DFT results

formula	functional	remark	result
oxygen vacancy in amorphous indium–gallium–zinc oxide (In:Ga:Zn atomic ratio 1:3:2)	HSE06	a learned potential made the glass; not checked against measurements; the RPA puts such levels lower in energy	σ over samples of E(+2/0), each charge state at its most stable site 0.20 eV
interstitial hydrogen in amorphous indium gallium oxide (In:Ga = 2:1)	HSE06 (relaxed in HSE06)	a learned potential made the glass; not checked against measurements; the RPA puts such levels lower in energy	sample-to-sample standard deviation of the transition level ε(+1/-1) between the lowest-energy sites of the respective charge states, with only the hydride counted at q = -1 0.13 eV
V_O in a-In₂O₃	HSE06 (relaxed in HSE06)	a learned potential made the glass; not checked against measurements; the RPA puts such levels lower in energy; some of its traps are shallow in r2SCAN, and may ionise in a larger cell	σ over samples of E(+2/0), each charge state at its most stable site 0.12 eV
interstitial hydrogen in amorphous indium zinc oxide (In:Zn = 1:3)	HSE06 (relaxed in HSE06)	a learned potential made the glass; not checked against measurements; the RPA puts such levels lower in energy	sample-to-sample standard deviation of the transition level ε(+1/-1) between the lowest-energy sites of the respective charge states, with only the hydride counted at q = -1 0.10 eV
interstitial H in amorphous InGaZnO4 (cooled at 3 K/ps)	HISS	a learned potential made the glass; not checked against measurements	sample-to-sample standard deviation of the transition level ε(+1/-1) between the lowest-energy sites of the respective charge states, with only the hydride counted at q = -1 0.14 eV
hydrogen interstitial (H_i) in a-In-Ga-Zn-O with In:Ga:Zn = 10:1:1	HSE06 (relaxed in HSE06)	a learned potential made the glass; not checked against measurements; the RPA puts such levels lower in energy	sample-to-sample standard deviation of the transition level ε(+1/-1) between the lowest-energy sites of the respective charge states, with only the hydride counted at q = -1 0.11 eV
interstitial H in amorphous In-Ga oxide (In:Ga = 1:5)	HSE06	a learned potential made the glass; not checked against measurements; the RPA puts such levels lower in energy	sample-to-sample standard deviation of the transition level ε(+1/-1) between the lowest-energy sites of the respective charge states, with only the hydride counted at q = -1 0.19 eV; σ over samples of E(+1/-1), each charge state at its most stable site 0.19 eV
an O vacancy in amorphous Ga2O3	HSE06 (relaxed in HSE06)	a learned potential made the glass; not checked against measurements; the RPA puts such levels lower in energy	σ over samples of E(+2/0), each charge state at its most stable site 0.16 eV